First-principles data

KLaSiS4 (P21/m), Cl substituting for S (site 3 of 3), 12.5% Cl by r²SCAN → total spin magnetic moment of the cell 1 Bohr magnetons, maximum local spin moment 0.198 Bohr magnetons
K2NaAlF6 (Fm-3m), Pb substituting for Na, 1 in 4 by LDA (remark: doubtful: the moment doesn't fit the electron count, so bands are partly filled on this k-mesh) → total spin magnetic moment of the cell 0.864 Bohr magnetons, maximum local spin moment 0.295 Bohr magnetons
Al2NP (R3m, rhombohedral), neutral P vacancy defect, 28-atom supercell, +0.75% in-plane biaxial strain, (0001)-oriented in the ordered crystal's frame by PBE → total spin magnetic moment of the cell 0.925 Bohr magnetons, maximum local spin moment 0.102 Bohr magnetons
MgO6Sn2Zn (R3, rhombohedral), neutral Sn vacancy defect (site 2 of 2), periodic cell with 40 atoms by LDA → total spin magnetic moment of the cell 4 Bohr magnetons, maximum local spin moment 0.555 Bohr magnetons